DFT results

NiBaGe₃ in I4mm; MACE-MPA-0 (machine-learned potential); elastic stiffness c44: 39.69 GPa; VRH Poisson's ratio: 0.264; longitudinal sound speed in the polycrystalline material: 4.220 km/s; transverse elastic wave velocity in the polycrystal: 2.391 km/s; Debye temperature ΘD from the average sound velocity: 287.2 K
Al₄Cu₅Pt in P3m1; EAM (force field); elastic stiffness c44: 22.25 GPa; VRH Poisson's ratio: 0.367; longitudinal sound speed in the polycrystalline material: 4.079 km/s; transverse elastic wave velocity in the polycrystal: 1.867 km/s; Debye temperature ΘD from the average sound velocity: 260.1 K
Al₃Au₄La in P4/mmm, at the lattice parameters of LaAu₄Ga₃; PET-OMAD-S (machine-learned potential); elastic stiffness c44: 22.52 GPa; VRH Poisson's ratio: 0.382; longitudinal sound speed in the polycrystalline material: 3.522 km/s; transverse elastic wave velocity in the polycrystal: 1.540 km/s; Debye temperature ΘD from the average sound velocity: 192.0 K
HgCd₂Se₃ in P3m1; DFT-PBEsol; elastic stiffness c44: 12.87 GPa; VRH Poisson's ratio: 0.370; longitudinal sound speed in the polycrystalline material: 3.339 km/s; transverse elastic wave velocity in the polycrystal: 1.515 km/s; Debye temperature ΘD from the average sound velocity: 166.4 K
Pb₂CoMn₃V₂ in R3m; MACE-MPA-0 (machine-learned potential); elastic stiffness c44: 29.01 GPa; VRH Poisson's ratio: 0.343; longitudinal sound speed in the polycrystalline material: 3.727 km/s; transverse elastic wave velocity in the polycrystal: 1.820 km/s; Debye temperature ΘD from the average sound velocity: 246.2 K
Mo₄Co₂Ta₃ in P3̄m1; MACE-MPA-0 (machine-learned potential); elastic stiffness c44: 57.94 GPa; VRH Poisson's ratio: 0.377; longitudinal sound speed in the polycrystalline material: 4.940 km/s; transverse elastic wave velocity in the polycrystal: 2.192 km/s; Debye temperature ΘD from the average sound velocity: 295.6 K
Pt₉Zr₂Mg in P4/mmm; SevenNet-l3i5 (machine-learned potential); elastic stiffness c44: 77.97 GPa; VRH Poisson's ratio: 0.351; longitudinal sound speed in the polycrystalline material: 4.211 km/s; transverse elastic wave velocity in the polycrystal: 2.018 km/s; Debye temperature ΘD from the average sound velocity: 266.1 K
ThNa₂As₂ in P3̄m1, at the lattice parameters of Na₂ThP₂; MACE-MPA-0 (machine-learned potential); elastic stiffness c44: 27.49 GPa; VRH Poisson's ratio: 0.326; longitudinal sound speed in the polycrystalline material: 4.124 km/s; transverse elastic wave velocity in the polycrystal: 2.097 km/s; Debye temperature ΘD from the average sound velocity: 239.9 K
V3Ru3Ga2 in R3m; PET-MAD-S 1.6 (machine-learned potential); elastic stiffness c44: 74.32 GPa; VRH Poisson's ratio: 0.328; longitudinal sound speed in the polycrystalline material: 5.883 km/s; transverse elastic wave velocity in the polycrystal: 2.979 km/s; Debye temperature ΘD from the average sound velocity: 417.9 K
Cd₂CaAsSb in P3m1; DFT-PBEsol; elastic stiffness c44: 21.23 GPa; VRH Poisson's ratio: 0.285; longitudinal sound speed in the polycrystalline material: 3.725 km/s; transverse elastic wave velocity in the polycrystal: 2.043 km/s; Debye temperature ΘD from the average sound velocity: 229.7 K
Mn₅WZr₄ in P4/mmm; PET-OMat-S (machine-learned potential); elastic stiffness c44: 40.40 GPa; VRH Poisson's ratio: 0.329; longitudinal sound speed in the polycrystalline material: 5.088 km/s; transverse elastic wave velocity in the polycrystal: 2.569 km/s; Debye temperature ΘD from the average sound velocity: 343.8 K
FeLa₂BaO₆ in R3̄; MACE-MPA-0 (machine-learned potential); elastic stiffness c44: 11.47 GPa; VRH Poisson's ratio: 0.314; longitudinal sound speed in the polycrystalline material: 4.014 km/s; transverse elastic wave velocity in the polycrystal: 2.090 km/s; Debye temperature ΘD from the average sound velocity: 272.1 K
InBaSiF in P4/nmm; PET-MAD-S 1.6 (machine-learned potential); elastic stiffness c44: 23.73 GPa; VRH Poisson's ratio: 0.281; longitudinal sound speed in the polycrystalline material: 3.759 km/s; transverse elastic wave velocity in the polycrystal: 2.073 km/s; Debye temperature ΘD from the average sound velocity: 238.4 K
Ni₄Pd₃Mn in I4/mmm; PET-OMat-S (machine-learned potential); elastic stiffness c44: 103.8 GPa; VRH Poisson's ratio: 0.303; longitudinal sound speed in the polycrystalline material: 5.090 km/s; transverse elastic wave velocity in the polycrystal: 2.705 km/s; Debye temperature ΘD from the average sound velocity: 383.8 K
V₂TaTiO₆ in R3; MACE-MPA-0 (machine-learned potential); elastic stiffness c44: 76.10 GPa; VRH Poisson's ratio: 0.357; longitudinal sound speed in the polycrystalline material: 6.525 km/s; transverse elastic wave velocity in the polycrystal: 3.075 km/s; Debye temperature ΘD from the average sound velocity: 459.1 K
Sr2Zn3Al5 in P-4m2; PET-OMAD-S (machine-learned potential); elastic stiffness c44: 39.91 GPa; VRH Poisson's ratio: 0.249; longitudinal sound speed in the polycrystalline material: 4.862 km/s; transverse elastic wave velocity in the polycrystal: 2.812 km/s; Debye temperature ΘD from the average sound velocity: 339.4 K
Ni₉PdFe₂ in P4/mmm; MACE-MPA-0 (machine-learned potential); elastic stiffness c44: 125.8 GPa; VRH Poisson's ratio: 0.298; longitudinal sound speed in the polycrystalline material: 6.056 km/s; transverse elastic wave velocity in the polycrystal: 3.247 km/s; Debye temperature ΘD from the average sound velocity: 478.3 K
MnAg₃Sc₃Se₈ in R3̄m; PET-OMat-S (machine-learned potential); elastic stiffness c44: 1.48 GPa; VRH Poisson's ratio: 0.421
GaLa₃ in P4/mmm; PET-OMat-S (machine-learned potential); elastic stiffness c44: 28.24 GPa; VRH Poisson's ratio: 0.279; longitudinal sound speed in the polycrystalline material: 3.047 km/s; transverse elastic wave velocity in the polycrystal: 1.688 km/s; Debye temperature ΘD from the average sound velocity: 176.6 K
LiGeP in R3m; PET-OMat-S (machine-learned potential); elastic stiffness c44: 25.23 GPa; VRH Poisson's ratio: 0.135; longitudinal sound speed in the polycrystalline material: 4.939 km/s; transverse elastic wave velocity in the polycrystal: 3.208 km/s; Debye temperature ΘD from the average sound velocity: 394.2 K
Cd₃STe₂ in P3m1; Stillinger-Weber (force field); elastic stiffness c44: 22.43 GPa; VRH Poisson's ratio: 0.283; longitudinal sound speed in the polycrystalline material: 3.765 km/s; transverse elastic wave velocity in the polycrystal: 2.071 km/s; Debye temperature ΘD from the average sound velocity: 219.5 K
Al₂Mg₆Sr in P4/mmm; PET-OMAD-S (machine-learned potential); elastic stiffness c44: 29.37 GPa; VRH Poisson's ratio: 0.285; longitudinal sound speed in the polycrystalline material: 5.263 km/s; transverse elastic wave velocity in the polycrystal: 2.887 km/s; Debye temperature ΘD from the average sound velocity: 332.5 K
Bi₈NiZnRh₂ in I4/mmm; PET-OMat-S (machine-learned potential); elastic stiffness c44: 8.01 GPa; VRH Poisson's ratio: 0.387; longitudinal sound speed in the polycrystalline material: 2.820 km/s; transverse elastic wave velocity in the polycrystal: 1.212 km/s; Debye temperature ΘD from the average sound velocity: 137.2 K
Ag₆TaMg in P4/mmm, at the lattice parameters of MgTaPd₆; SevenNet-0 (machine-learned potential); elastic stiffness c44: 47.34 GPa; VRH Poisson's ratio: 0.415; longitudinal sound speed in the polycrystalline material: 4.636 km/s; transverse elastic wave velocity in the polycrystal: 1.767 km/s; Debye temperature ΘD from the average sound velocity: 238.2 K